chalcopyrite AGSe (space group I-42d, #122) | HSE06 with spin–orbit coupling | undoped carriers of each sign (900 K): 4.5e+15 per cm³